First-principles data

According to r2SCAN+rVV10, zb Al0.75Sc0.25N with 4.17% anion substitution by As (0 GPa, Al36Sc12N46As2 quasirandom supercell, single configuration) has an effective coordination number of Al of 3.8, a mean bond distance of Al to its bonded neighbours of 1.912 Å, an effective coordination number of Sc of 4.0, a mean bond distance of Sc to its bonded neighbours of 2.082 Å, an effective coordination number of N of 3.8 and a mean bond distance of N to its bonded neighbours of 1.938 Å.

According to r2SCAN+rVV10, Al:Hf0.75Zr0.25O2 in the non-polar Pbcn phase, with Al on 6.25% of cation sites and compensating V_O on 1.56% of O sites (0 GPa, Hf23Zr7Al2O63 quasirandom supercell, single configuration) has an effective coordination number of Al of 5.4, a mean bond distance of Al to its bonded neighbours of 1.903 Å, an effective coordination number of Hf of 5.8, a mean bond distance of Hf to its bonded neighbours of 2.078 Å, an effective coordination number of Zr of 5.6 and a mean bond distance of Zr to its bonded neighbours of 2.087 Å.